First-principles data

According to r2SCAN+rVV10, MoTeSe in P-6m2 has a bulk-to-shear modulus ratio of 1.38, a longitudinal speed of sound of 3.48 km/s, a transverse speed of sound of 2.11 km/s, a mean sound speed of 2.34 km/s, a θ_D of 244 K and an amorphous limit of the lattice thermal conductivity of 0.53 W/(m K).
At the r²SCAN level, Sc6AsTe3Se2 in C2/m shows a single-crystal elastic constant C46 of 19.4 GPa.
At the r²SCAN level, Nb3Ru4Al in P4/mmm shows a reflectivity for light of wavelength 450 nm of 59 %, a reflectivity for light of wavelength 550 nm of 55 %, a reflectivity for light of wavelength 633 nm of 54 % and a reflectivity for light of wavelength 650 nm of 55 %.
At the r²SCAN level, NiPt₂S₄ in Fd3̄m shows an electron density-of-states effective mass of 1.4 m₀, a conduction-band effective DOS at room temperature of 4.2e+19 per cm³, an energy separation to the next conduction band of 0.12 eV, a hole effective mass of 1.8 m₀, an effective hole mass for density of states calculations of 3.4 m₀ and an effective density of states for holes at room temperature of 1.6e+20 per cm³.